TiWCo4 in P-6m2
functional: DFT (r2SCAN)
lattice constant a: 4.721 Å
lattice constant c: 7.674 Å

Pt5W in R32, no. 155
functional: DFT (PBEsol)
volume: 15 Å³/atom

Pd25Si2Ta9 in Immm, no. 71, middle impurity pair
functional: hybrid DFT (HSE06)
density of states within about 0.4 eV of the Fermi level: 0.313 states/eV per atom

Ti2WMoSe8 in Imm2, As substituting for Se (site 3 of 4), 1 in 16
functional: DFT (r2SCAN)
density of states within about 0.4 eV of the Fermi level: 0.242 states/eV per atom